| crystal | system | method | remark | result |
|---|---|---|---|---|
| amorphous InGaZnO4 (cooled at 270 K/ps) | O atom (bonded to 2 Ga and 2 Zn at 1.87 to 2.16 Å), defect-free, quenched sample 5 | r2SCAN with semicore states | such values missed their lab check; a learned potential made the glass | C_Q (e²qQ/h) of ¹⁷O -2.52 MHz |
| isolated Ge⁰–In⁰ atom pair | most stable electronic state found, E = 0 for the dissociated atoms | scalar-relativistic PBE0 | not checked against measurements; the basis may hold a barely bound electron too tightly | two-body interaction energy at 0.45 Å separation 3224.8 eV |